Formula	Space group	Theory	Remark	Result
InSe<sub>3</sub>	P1	r2SCAN+rVV10 and r2SCAN	signs depend on the cell's orientation	piezoelectric stress coefficient (e11) 0.34 C/m²; piezoelectric stress coefficient (e12) -0.07 C/m²; piezoelectric stress coefficient (e13) -0.17 C/m²; piezoelectric stress coefficient (e14) -0.11 C/m²; piezoelectric stress coefficient (e15) -0.08 C/m²; piezoelectric stress coefficient (e16) -0.04 C/m²
CuSe<sub>7</sub>SiY<sub>3</sub>	P6<sub>3</sub>	DFT (r2SCAN)	signs depend on the cell's orientation	piezoelectric stress coefficient (e14) -0.08 C/m²; piezoelectric stress coefficient (e15) -0.31 C/m²; piezoelectric stress coefficient (e31) -0.39 C/m²; piezoelectric stress coefficient (e33) 1.57 C/m²
ordered Mg<sub>0.5</sub>Cd<sub>0.5</sub>Te	I-42d	r2SCAN+rVV10 and r2SCAN	signs depend on the cell's orientation	piezoelectric stress coefficient (e14) 0.12 C/m²; piezoelectric stress coefficient (e36) 0.11 C/m²
AlInMnTe<sub>4</sub>	I-4	r2SCAN+rVV10 and PBEsol+U	signs depend on the cell's orientation	piezoelectric stress coefficient (e14) -0.08 C/m²; piezoelectric stress coefficient (e15) 0.02 C/m²; piezoelectric stress coefficient (e31) 0.03 C/m²; piezoelectric stress coefficient (e36) -0.11 C/m²
YAgSe2	P-421m	DFT (r2SCAN)	signs depend on the cell's orientation	piezoelectric stress coefficient (e14) 0.02 C/m²; piezoelectric stress coefficient (e36) -0.45 C/m²
BaTaAsO6	P312	DFT (r2SCAN)	signs depend on the cell's orientation	piezoelectric stress coefficient (e14) -0.14 C/m²; piezoelectric stress coefficient (e22) 0.16 C/m²
Cd2Sn2SbP3	C2	r2SCAN+rVV10 and r2SCAN	signs depend on the cell's orientation	piezoelectric stress coefficient (e34) -0.03 C/m²; piezoelectric stress coefficient (e36) -0.05 C/m²
AsCaP	C2	DFT (r2SCAN)	signs depend on the cell's orientation	piezoelectric stress coefficient (e14) -0.08 C/m²; piezoelectric stress coefficient (e16) 0.05 C/m²; piezoelectric stress coefficient (e21) 0.00 C/m²; piezoelectric stress coefficient (e22) 0.12 C/m²; piezoelectric stress coefficient (e23) -0.02 C/m²; piezoelectric stress coefficient (e25) -0.18 C/m²
RbAu(IO3)4	C2	DFT (r2SCAN)	signs depend on the cell's orientation	piezoelectric stress coefficient (e14) 0.17 C/m²; piezoelectric stress coefficient (e16) -0.30 C/m²; piezoelectric stress coefficient (e21) -0.34 C/m²; piezoelectric stress coefficient (e22) -0.28 C/m²; piezoelectric stress coefficient (e23) -0.46 C/m²; piezoelectric stress coefficient (e25) -0.01 C/m²
AlCu<sub>2</sub>InS<sub>2</sub>Se<sub>2</sub>	P1	DFT (r2SCAN)	signs depend on the cell's orientation	piezoelectric stress coefficient (e11) 0.06 C/m²; piezoelectric stress coefficient (e12) 0.06 C/m²; piezoelectric stress coefficient (e13) 0.06 C/m²; piezoelectric stress coefficient (e14) -0.15 C/m²; piezoelectric stress coefficient (e15) -0.01 C/m²; piezoelectric stress coefficient (e16) -0.05 C/m²
AlFeRhTi	F-43m	DFT (r2SCAN)	signs depend on the cell's orientation	piezoelectric stress coefficient (e14) -0.76 C/m²
GeMgNa<sub>2</sub>O<sub>4</sub>	Pc	DFT (r2SCAN)	signs depend on the cell's orientation	piezoelectric stress coefficient (e11) -0.91 C/m²; piezoelectric stress coefficient (e12) 0.35 C/m²; piezoelectric stress coefficient (e13) 0.49 C/m²; piezoelectric stress coefficient (e15) 0.07 C/m²; piezoelectric stress coefficient (e24) -0.04 C/m²; piezoelectric stress coefficient (e26) 0.31 C/m²